First-principles data

With LAK, we obtain for a neutral Al-site vacancy (VAl) (next to 9 Al, 3 Os and 2 Ru) in OsRuAl4 [C2/m] (vs. pure elements, 36 atoms/cell) (remark: doubtful: it includes the strain energy of another functional's geometry) a defect formation energy of 3.27 eV.